Calculated properties

Compound & Case & Method & Remark & Core-level C 1s binding-energy shift (relative to C bonded to H, O and 2 C in gaseous Hf(OiPr)4) [eV] \\
\hline
α-cristobalite SiO$_{2}$ (101) with silanol number α$_{OH}$ = 4.9 nm⁻² (single silanols) & C atom (in C12H29HfO4; bonded to H, O and 2 C; C-O 1.43 Å, C-C 1.52 Å; one of 3 alike) of reacted Hf(OiPr)4 (turned into C12H29HfO4 (with H from the slab, on O)), coverage 0.61 × 10¹⁴ cm⁻² & PBEsol ΔSCF on r2SCAN+rVV10 geometries & not checked against measurements; other products may be lower & -0.40 \\